DFT results

amorphous Al16.6Hf11.7Ga9.4O62.3 was studied in DFT (r2SCAN) (remark: a learned potential made the glass), where its static k value equals 12.0.